Simulation summary

## zinc-blende AlP (space group F-43m)
DFT-LDA results
enthalpy of formation: -0.61 eV per atom
experimental value: formation enthalpy -39.8 kcal/mol, or -0.863 eV/atom (298 K)

## Sr2SbNbO6 (space group Pmm2)
DFT (PBEsol) results
enthalpy of formation: -2.35 eV per atom

## GaInO3 (space group Cm)
PBE+D3 results
remark: doubtful: it includes the strain energy of another functional's geometry
enthalpy of formation: -1.66 eV per atom

## Ru2Ta4N3 (space group C2/m)
r2SCAN meta-GGA results
remark: doubtful: it includes the strain energy of another functional's geometry
enthalpy of formation: -0.66 eV per atom

## MgAu2 (space group Fd-3m)
SevenNet-0 (machine-learned potential) results
enthalpy of formation: -0.34 eV per atom

## NbTiSi2 (space group Immm)
PET-OMat-S (machine-learned potential) results
enthalpy of formation: -0.45 eV per atom

## CrCdO2 (space group P4/mmm)
rev-vdW-DF2 results
remark: not the ground state
enthalpy of formation: -1.22 eV per atom

## Mg2Mn3AlTe8 (space group R-3m)
SevenNet-0 (machine-learned potential) results
enthalpy of formation: -0.37 eV per atom